compound & symmetry & case & method & result \\
\hline
InScZnO4 & R3m & (11-20) surface, 6.8 Å film & DFT (PBEsol) & mean nearest-neighbour distance 1.976 Å; vertical distance between the film's topmost and bottommost nuclei 5.276 Å; minimum nearest-neighbour distance 1.886 Å \\
SnCSi$_{6}$ & No. 111 & - & r2SCAN meta-GGA & V/N 18.7 Å³/atom \\